DFT results

vysotskite (palladium sulfide), Sc atom occupying a Pd lattice site (Sc(Pd)) | the study of a defect (r²SCAN, against HSE06's band edges) | defect formation energy E_f (E_F at midgap, most favorable chemical potentials) 0.08 eV
Sr2Pd12Si7 (P-6) | r2SCAN meta-GGA | E_f -0.73 eV atom⁻¹
Tl2CdGeTe4 (I-42m) | HSEsol | theoretical smallest direct gap 0.65 eV | theoretical fundamental gap including spin–orbit effects 0.47 eV | crystallographic density D_x 7.43 g/cc
Nb3Pd (Pm-3n) | r2SCAN meta-GGA | E_f -0.17 eV atom⁻¹
Ta4BTe8 (Pbam), S interstitial (S(i)) | r²SCAN+rVV10 (remark: with the framework broken) | single-atom sulfur binding energy in the host 0.20 eV
Ti4C3N (Pm-3m), C self-interstitial (C(i)) | r2SCAN meta-GGA | lattice volume expansion due to a single carbon interstitial 7.0 Å³ | change in total magnetic moment of the cell on adding one C atom 0.00 Bohr magnetons
ZrSi2-type hafnium digermanide | r2SCAN meta-GGA | crystallographic density D_x 10.07 g/cc | energy relative to competing phases -20 meV per atom | cohesion energy 5.19 eV atom⁻¹ | DOS(E_F) 0.26 per eV per atom
Sr7YbCu16Si8Se32 (C2), (100) surface | r2SCAN meta-GGA | specific surface energy 0.23 J/m²